Mo₄SSeTe₆ (space group P3m1) was studied in optB88-vdW (remark: doubtful: it includes the strain energy of another functional's geometry), where its energy of formation equals -0.30 eV/atom. Within WC, PtNi₃Ge₄ (space group P2₁/m) (remark: doubtful: it includes the strain energy of another functional's geometry) is found to have an energy of formation of -0.39 eV/atom. Within PBE, AgCo₂Sn (space group F-43m) is found to have an energy of formation of 0.33 eV/atom. Within revPBE, La₂BiInO₆ (space group P-6m2) (remark: doubtful: it includes the strain energy of another functional's geometry) is found to have an energy of formation of -2.27 eV/atom. RhCo₃ (space group R-3m) was studied in r2SCAN (remark: doubtful: it includes the strain energy of another functional's geometry), where its energy of formation equals 0.03 eV/atom. SiGeP₂O (space group P2₁) was studied in PBEsol, where its energy of formation equals -0.61 eV/atom. LaTiAl₂O₆ (space group P4/mmm) was studied in SevenNet-0 (machine-learned potential), where its energy of formation equals -2.83 eV/atom. germanium selenide (GeSe) (space group P6₃mc) was studied in LDA (remark: doubtful: it includes the strain energy of another functional's geometry), where its energy of formation equals -0.05 eV/atom. Experimentally, GeSe (Pnma) has a formation enthalpy of -50.3 kJ/mol, or -0.261 eV/atom (298.15 K, fluorine combustion calorimetry). Within PET-OMat-S (machine-learned potential), Cr₂VWMn₄ (space group R-3m) is found to have an energy of formation of -0.01 eV/atom. Co₃Ni₄Ge₄ (space group P3m1) was studied in LDA (remark: doubtful: it includes the strain energy of another functional's geometry), where its energy of formation equals -0.19 eV/atom. GaIn₂AlO₆ (space group R3) was studied in LDA (remark: doubtful: it includes the strain energy of another functional's geometry), where its energy of formation equals -2.36 eV/atom. ordered Ge₀.₅Sn₂.₅N₄ (space group I-4) was studied in PBE, where its energy of formation equals 0.34 eV/atom.